ordered LiSn₀.₅Ge₀.₅O₂ in Cm was studied in HSE06 (remark: doubtful: it includes the strain energy of another functional's geometry), where its formation energy equals -1.8 eV/atom.